DFT results

r2SCAN predicts that P_Si at the ScSi(010)/Si(001) interface (at a coverage of 0.42 × 10¹⁴ atoms cm⁻²) (remark: an idealized interface; this method failed its lab check) has a segregation energy relative to bulk silicon of -1.15 eV and an impurity segregation energy (interface minus bulk ScSi) of 0.06 eV. HSE06 with r²SCAN's spin-orbit shift predicts that WSi2N4/Mo0.5W0.5Se2 bilayer has a calculated energy gap of Mo0.5W0.5Se2 of 1.759 eV and a calculated energy gap of WSi2N4 of 2.730 eV. HSE06 with r²SCAN's spin-orbit shift gives TiNBr/MoS2 bilayer a calculated energy gap of MoS2 of 2.074 eV and a calculated energy gap of TiNBr of 1.597 eV. r2SCAN gives Sc2Pt on Si(001) a specific interface energy γ_i of 0.06 J m⁻². r²SCAN+rVV10 gives the orthorhombic PtF4(110)/monoclinic SrNb2O6(101) interface a work of separation per unit area of 1.55 J m⁻², a shortest interfacial contact distance of 1.99 Å and an interfacial dipole of 0.91 eV. r²SCAN+rVV10 gives the orthorhombic Pd3B(001)/SiC(110) [F-43m] interface a shortest interfacial contact distance of 1.54 Å and an interfacial dipole of -0.25 eV. r²SCAN+rVV10 gives the cubic ZrO2(111)/trigonal Ac2O3(0001) interface a work of separation per unit area of 1.16 J m⁻², a shortest interfacial contact distance of 1.98 Å and an interfacial dipole of 0.52 eV. r2SCAN predicts that TiNiGa on 3C-SiC(001) has a specific interface energy γ_i of 1.83 J m⁻². r²SCAN+rVV10 with HSE06 band edges gives A15 Cr3Si(100) on tetragonal Sr4As2O(001) (remark: this method failed a lab check: a barrier's change between two metals on one substrate) a φ_Bn of 0.54 eV and a φ_Bp of 1.20 eV. r²SCAN with HSE06 band edges gives TiB2 on AlSb(001) (remark: this method failed a lab check: a barrier's change between two contacts on one III–V crystal; this method failed a lab check: a barrier's change between two nitrides or other such compounds on Si or Ge) a φ_Bn of 0.88 eV and a φ_Bp of 0.69 eV. r²SCAN with HSE06 band edges gives CdSe(10-10) contacted by NiGa (remark: this method failed a lab check: a barrier's change between two contacts on one III–V crystal; this method failed a lab check: a barrier's change between two nitrides or other such compounds on Si or Ge) a φ_Bn of 0.14 eV and a φ_Bp of 1.28 eV. r²SCAN+rVV10 predicts that W(110) on TaN-ended TaN(11−21) (ε-TaN structure) has an interface separation energy of 3.61 J m⁻², an adhesion work (no more than twice the surface energy of the metal) of 3.61 J m⁻², a contact angle (CA) of 94 degrees and an interfacial distance of 2.02 Å. r²SCAN+rVV10 with HSE06 band edges gives cubic NdSe(100) on zinc-blende ZnTe(100) (remark: this method failed a lab check: a barrier's change between two metals on one substrate; 4f levels left out) a φ_Bn of 0.82 eV and a φ_Bp of 1.22 eV. r²SCAN+rVV10 with HSE06 band edges gives TaN(10-10) [P-6m2] on cubic PbS(100) (remark: this method failed a lab check: a barrier's change between two metals on one substrate) a φ_Bp of 0.10 eV. r²SCAN+rVV10 predicts that Pm-3m VRh3(110) on Fm-3m BaF2(111) (remark: this method failed a lab check: work of separation) has a work of separation per unit area of 1.06 J m⁻². r²SCAN+rVV10 predicts that the cubic TiC(100)/orthorhombic YGe(001) interface has a work of separation per unit area of 1.87 J m⁻², a shortest interfacial contact distance of 1.94 Å and a ΔΦ (TiC relative to YGe) of 1.37 eV.